SCAN+rVV10 gives a neutral P vacancy (site 3 of 3) in In7NP6 (Imm2) (28-atom cell, from the pure elements) (remark: doubtful: it includes the strain energy of another functional's geometry) a formation energy of 2.4 eV.